Within HSE06, the neutral point defect Ga(Sb) (next to 2 Al and 2 Ga) in orthorhombic ordered Ga0.75Al0.25Sb (space group C2221, orthorhombic) (32-atom cell, from the pure elements) (remark: doubtful: it includes the strain energy of another functional's geometry) is found to have a formation energy of 2.1 eV.

Within r²SCAN, the neutral point defect V(Cu) in orthorhombic CuBSSe (space group I212121, orthorhombic) (32-atom cell, from the pure elements) is found to have a formation energy of 0.4 eV.

Within HSEsol, Sb substituting for Te (site 2 of 4) in a sheet of TaMoTe4 (1 in 24) is found to have a density of states within about 0.4 eV of the Fermi level of 0.276 states/eV per atom.

Within PBEsol, Ga2Al3N3P2 (space group R3m) is found to have a density of states within about 0.4 eV of the Fermi level of 0.102 states/eV per atom.

orthorhombic perovskite scandium orthoaluminate was studied in rMS-RPBEl (remark: doubtful: it includes the strain energy of another functional's geometry), where its formation energy equals -3.1 eV/atom.

Within PBEsol, tetragonal FeCoNi2Pt4 (space group I4/mmm, tetragonal) is found to have a Poisson's ratio (Hill average) of 0.303, a longitudinal speed of sound in a polycrystal of 4.978 km/s, a transverse speed of sound in a polycrystal of 2.644 km/s and an elastic Debye temperature of 373.6 K.

Within MACE-MPA-0+D3(BJ) (machine-learned potential), WMo2Se6 (space group Cm) is found to have a lowest optical phonon at the zone centre (negative if imaginary) of 68.01 cm⁻¹.

the orthorhombic Nb2CN(100) surface (space group Imm2, orthorhombic) (8.9 Å film) was studied in r²SCAN, where its surface energy equals 2.8 J/m2.